Calculated properties

[r²SCAN] MgNi4Sn [F-43m]: lightness (L*) = 79, a* value = 5, CIELAB yellow-blue coordinate b* = 6, CIELAB chroma C* = 8
[r²SCAN] Y3ScCSb2 [Immm]: antimony 5s band centre (filled states only, Fermi level at zero) = -10.06 eV, occupation n_5p per Sb atom = 3.9, antimony 5p band centre (filled states only, Fermi level at zero) = -3.29 eV
[r²SCAN] Hf4CN [Imma]: maximum ρλ over the transport axes = 18.0 ×10⁻¹⁶ Ω m²
[r²SCAN] Y5Ru4Ga [P4/mmm]: spectral extent of optical hyperbolicity = 0.00 eV, ⟨ε2^inter⟩ (800–2500 nm) = 16
[r²SCAN] Nb₇As₄ [C2/m] (remark: metallic, and in good metals electrons carry most of the heat): κe at 300 K (Wiedemann–Franz, PBEsol) = 6.8 W/mK, Pugh's ratio B/G = 2.04, longitudinal speed of sound = 6.12 km/s, transverse wave speed cT = 3.33 km/s, Debye sound velocity vD = 3.72 km/s, Debye temperature = 430 K, minimum lattice thermal conductivity κ_min = 1.1 W/mK
[r²SCAN] La8AuSn2 [C2/m]: Fermi-level DOS including spin-orbit effects = 1.01 per eV per atom
[r²SCAN] Ag7Au3Zn [P3m1]: occupation n_4d per Ag atom = 9.9, silver 4d band centre (filled states only, Fermi level at zero) = -4.84 eV, occupation n_5d per Au atom = 9.8, gold 5d band centre (filled states only, Fermi level at zero) = -4.37 eV, occupation n_3d per Zn atom = 10, zinc 3d band centre (filled states only, Fermi level at zero) = -7.71 eV
[r²SCAN+rVV10] C14H18Ag2Br4N2 [P21/c]: Pugh's ratio B/G = 3.37, longitudinal speed of sound = 2.65 km/s, transverse wave speed cT = 1.22 km/s, Debye sound velocity vD = 1.38 km/s, Debye temperature = 179 K, minimum lattice thermal conductivity κ_min = 0.54 W/mK